Computed values

Compound, Symmetry, System, Functional, Remark, Result
α-quartz SiO2, "P3_221, trigonal", "H–Sn defect pair (H_{i}–Sn_{Si}), net spin moment: 1 μB for charge 0, 0 μB for charge -1", DD-r2SCAN, "it has rearranged away from the named sites; the carrier changes its orbital on the way; such barriers missed their lab check, and real ones can be far lower", "Marcus-theory energy barrier to electron capture, initial charge 0 0.96 eV"
an O vacancy with added F near the interface of monoclinic HfO2(001) on amorphous SiO2, -, 1.5 Å into the monoclinic HfO2 from interface 1, DFT-HSE06, one site in one model; a lower state of another sort isn't counted; not checked against measurements, "passivation reaction energy (negative if exothermic) exchanging atoms with F2 molecules (Fermi level at mid-gap of monoclinic HfO2) -5.94 eV; passivation reaction energy (negative if exothermic) from HF, releasing 1/2 H2 (Fermi level at mid-gap of monoclinic HfO2) -3.04 eV"
a-In-Ga-O (cation ratio In:Ga = 3:1), -, "O atom (bonded to 1 In and 2 Ga; 3.14 Å from the defect) at an O vacancy (charge +2; the missing O was bonded to 2 In and 1 Ga; nearest metals Ga at 2.0 Å, In at 2.5 Å, In at 3.0 Å, In at 3.2 Å and Ga at 3.4 Å)", LAK on r2SCAN geometries, such values missed their lab check; a learned potential made the glass; includes a lasting rearrangement of the glass, ¹⁷O quadrupolar coupling constant C_Q 4.94 MHz
"aqueous conversion of [Fe(C8H4O4)(H2O)4]⁺ (octahedral, sextet, ligand bound by 2 carboxyl O) to [Fe(C8H5O4)(OH)(H2O)3]⁺ (octahedral, sextet, ligand bound by 2 carboxyl O, protonated at carboxyl O)", -, "balanced by liquid water; ligand, in any protonation state: phthalate", r2SCAN-D4/SMD//B3LYP-D4 with no outer waters, not checked against measurements, standard-state Gibbs free energy change (25 °C) 10.7 kJ/mol
reaction Ru(C2H5)Cp(CO)2* + O* → Ru(cyclo[CCHCHCHCH])(C2H5)(CO)2* + OH* on Ru(10-11), -, -, optB88-vdW//rev-vdW-DF2, "this method puts whole depositions too far uphill; a ligand is bound by another atom than usual; an adsorbate's ring lies on the surface, and has nearly left its metal", "energy change of the surface reaction, each species adsorbed on its own -0.95 eV"
GaN(0001) with 0.75 ML Cl (relative to top-layer Ga), -, "etch step *GaCl + HCl(g) → *GaCl-Cl + H (on 1 N), where Cl is shared with Ga and Ga (HCl splitting its H-Cl bond), initial first coordination shell of one Ga: N at 1.94, 1.95, 1.97 Å and Cl at 2.17 Å, in-plane cell area 1.05 nm²", ωB97M-V//r2SCAN+rVV10, not checked against measurements; the polar slab has an unscreened field, adsorption energy of the unreacted molecule (negative = exothermic) -0.20 eV; E(product) − E(separated reactants) 0.93 eV
ZrSiO4, I41/amd, "Al on Si's site next to Y on Zr's site, charge -1, spin 1/2, about Cs symmetry, nucleus: Si with 4 O at 1.62 to 1.63 Å, 3.41 Å from the atom with the most spin", DD-PBE0 on HSE06 geometries, the isotropic part lacks core polarization, isotropic ²⁹Si hyperfine parameter A_iso 0.69 MHz; anisotropic ²⁹Si hyperfine constant b (A∥ = a + 2b) -0.31 MHz
"CO/H(1 ML, fcc)/Co(0001)", -, 1.19 intact molecules per nm², rev-vdW-DF2, not checked against measurements, "E_slab+ads − E_slab − E_ads,free -0.90 eV"
extra O atom at an interstitial site near the amorphous Al2O3/amorphous In3GaZn2O8 interface, -, "1.4 Å into amorphous Al2O3 from interface 2, bonded to 1 Al + 2 O at charge +2 and to 3 Al + 1 In at charge -2", DFT-r2SCAN, one site in one model; a metastable level in HSE06; the glass itself may hold the carrier; the same calculation in HSE06 missed its lab check, "ε(0/-1) − E_VBM, a-In3GaZn2O8 0.62 eV"
interstitial Co in amorphous GeSe, -, "in the 0 charge state, mean over the most stable site of each cell", PBEsol on r2SCAN geometries, not checked against measurements; a learned potential made the glass; an electronic state is unsure, solution energy relative to bulk Co -0.19 eV; dissolution energy with respect to a free Co atom -6.01 eV
amorphous Ga-Zn oxide (Ga:Zn = 5:1), -, "O atom (bonded to 2 Ga and 1 Zn at 1.81 to 2.27 Å), defect-free, quenched sample 7", HSE06 on r2SCAN geometries, "such values missed their lab check; a learned potential made the glass; the sign means little, as η is near 1", ¹⁷O quadrupolar coupling constant C_Q -4.81 MHz
interstitial O in amorphous In-Ga-Zn oxide (In:Ga:Zn = 1:1:2), -, "at a site where it rests at charge 0 as a peroxide ion, with O bonded to Zn at 1.97 Å, In at 2.17 Å, and O bonded to Zn at 2.06 Å, Zn at 2.06 Å, Zn at 2.41 Å", DFT-r2SCAN, "a learned potential made the glass; not checked against measurements, and a related check on crystals missed; the RPA puts such levels lower in energy; one site in one model", (0/2-) defect level below the bottom of the conduction band 0.61 eV
the reactant complex of the gas-phase insertion MoCl5 + SiHCl → Mo(SiHCl2)Cl4, -, doublet, PBE0-D3(BJ)//ωB97X-D3(BJ), not checked against measurements, enthalpy relative to the separated reactants at 298 K -138.3 kJ/mol
β-Si3N4, "P6_3/m, hexagonal", "Si–Mg defect pair (Si_{N}–Mg_{Si}), charge -2, spin 1/2, on the N site with 3 Si at a mean 1.74 Å, about Cs symmetry, nucleus: Si with 3 N at 1.76 to 1.78 Å and 1 Si at 2.21 Å, 2.21 Å from the atom with the most spin, mean of 2 alike", DFT-HSE06, the isotropic part lacks core polarization, isotropic ²⁹Si hyperfine parameter A_iso 22.1 MHz; anisotropic ²⁹Si hyperfine constant b (A∥ = a + 2b) -2.55 MHz
gas-phase protonolysis TS for Ta(CH3)3Cl2 + CH3OH → Ta(CH3O)(CH3)2Cl2 + CH4, -, singlet reaction channel, ωB97X-D3(BJ), -, r_H–C (forming bond) 1.49 Å; BO_Mayer(H–C) of the forming bond 0.34
h-BN, -, "Si–C defect pair (Si_{B}–C_{N}), at the measured lattice, charge +1, spin 1/2, about Cs symmetry, nucleus: C with 2 B at 1.51 Å and 1 Si at 1.74 Å, part of the defect and with the most spin", PBEsol on HSE06 geometries, -, A_iso(¹³C) 28.4 MHz; ¹³C anisotropic hyperfine parameter b (A∥ = a + 2b) 51.5 MHz; spin-up minus spin-down electron count in the atom's Voronoi cell 0.564 electrons